{"compound": "MoTe2(0001) [P6_3/mmc] on top of V2MoO8(010) [Cmm2]", "method": "r2SCAN+rVV10 with HSE06 band edges", "valence band offset ΔE_v (positive if lower in the substrate) [eV]": 1.51, "conduction band offset ΔE_c (positive if lower in the substrate) [eV]": 0.77}
{"compound": "Ca2Ta2O7(110) [Fd-3m]/CdS(110) [F-43m] junction", "method": "r2SCAN+rVV10", "work of interfacial separation [J/m²]": 0.43, "d_min (film–substrate) [Å]": 2.26, "dipole-induced potential shift at the interface [eV]": -0.29}
{"compound": "LaScO3–KSb0.5Nb0.5O3 heterointerface, (001) orientation, at the in-plane lattice constant of KTaO3", "method": "a dielectric-dependent hybrid with spin–orbit coupling", "valence band offset ΔE_v (positive if lower in the second layer) [eV]": 0.313, "calculated energy gap of the first layer [eV]": 6.200, "calculated energy gap of the second layer [eV]": 4.470}
{"compound": "TiNBr/MoS2 heterobilayer", "method": "r2SCAN+rVV10", "interlayer adhesion energy [meV Å⁻²]": 13.58, "interlayer distance d [Å]": 3.431, "interface dipole (ID) [eV]": -0.084}
{"compound": "AlP0.1875As0.8125–GaP0.125As0.875 heterointerface, (001) orientation, at the in-plane lattice constant of GaAs", "method": "HSE06 with spin–orbit coupling", "conduction band offset ΔE_c (positive if lower in the first layer) [eV]": 0.064, "valence band offset ΔE_v (positive if lower in the second layer) [eV]": -0.622, "calculated energy gap of the first layer [eV]": 1.959, "calculated energy gap of the second layer [eV]": 1.401}
{"compound": "3C-SiC(110)–Ru interface", "method": "r2SCAN with HSE06 band edges", "remark": "this method failed its lab check", "n-type SBH [eV]": 0.29, "p-type SBH [eV]": 1.93}
{"compound": "Pt/GaAs junction, Pt(001) on GaAs(001), with S_As at the interface", "system": "1.56 x 10^14 cm^-2", "method": "r²SCAN", "remark": "an idealized interface; this method failed its lab check on Si and Ge", "dopant energy on the As sublattice deep inside GaAs, relative to the primary interface site [eV]": 1.18, "ΔE vs. main interface site (As site, GaAs atomic layer 8) [eV]": 0.89, "energy to move the impurity from the main interface site to the As site in the fourth atomic layer of GaAs [eV]": 0.39, "energy for As-site substitution in the second GaAs atomic layer with respect to the main interfacial site [eV]": 0.00}
{"compound": "SmSF(001) [P4/nmm] on top of Si3N4(10-10) [P6_3/m]", "method": "r2SCAN+rVV10 with HSE06 band edges", "remark": "4f levels left out", "valence band offset ΔE_v (positive if lower in the substrate) [eV]": 1.06, "conduction band offset ΔE_c (positive if lower in the substrate) [eV]": -2.70}
{"compound": "TaIr3(110) [Pm-3m]/MoSi2(001) [I4/mmm] junction", "method": "r2SCAN+rVV10", "work of interfacial separation [J/m²]": 5.08, "d_min (film–substrate) [Å]": 2.19, "junction contact potential [eV]": 0.14}
{"compound": "Ti5Si3(10-11) [P6_3/mcm]/NaInSe2(01-12) [R-3m] junction", "method": "r2SCAN+rVV10", "remark": "this method failed a lab check: work of separation", "work of interfacial separation [J/m²]": 2.22}
{"compound": "Co2Si(001) [Pnma]/La(0001) [P6_3/mmc] junction", "method": "r2SCAN+rVV10", "work of interfacial separation [J/m²]": 3.28, "d_min (film–substrate) [Å]": 2.36, "junction contact potential [eV]": 1.53}
{"compound": "WC(10-10) [P-6m2]/Y2SiO5(10-1) [C2/c] stack", "method": "r2SCAN+rVV10 with HSE06 band edges", "remark": "this method failed a lab check: a barrier's change between two metals on one substrate", "n-type SBH [eV]": 3.30, "p-type SBH [eV]": 3.26}
{"compound": "CuAu(101) in contact with MoC(10−11)", "method": "r2SCAN+rVV10", "work of separation (WoS) [J/m²]": 2.95, "adhesion work (no more than twice the surface energy of the metal) [J/m²]": 2.81, "equilibrium contact angle [degrees]": 0, "equilibrium interfacial distance d_0 [Å]": 2.20}
{"compound": "ZnO(10-10)–MgAg interface", "method": "r2SCAN with HSE06 band edges", "remark": "this method failed its lab check", "n-type SBH [eV]": -0.04, "p-type SBH [eV]": 2.54}
{"compound": "W0.5Mo0.5Te2/PtSSe heterobilayer", "method": "HSE06 with r2SCAN's spin-orbit shift", "calculated energy gap of the bottom layer [eV]": 2.111, "calculated energy gap of the top layer [eV]": 1.286}
{"compound": "Zr5Te4(100) [I4/m]/InTaO4(110) [P2/c] junction", "method": "r2SCAN+rVV10", "remark": "this method failed a lab check: work of separation", "work of interfacial separation [J/m²]": 1.50}